DFT results

With DFT-LDA, we obtain for trigonal Co9MoV2 (P-3m1, trigonal) (remark: doubtful: it includes the strain energy of another functional's geometry) an enthalpy of mixing ΔH_mix from the Pm-3m end members VCo3 and MoCo3 of -2.191 meV per atom.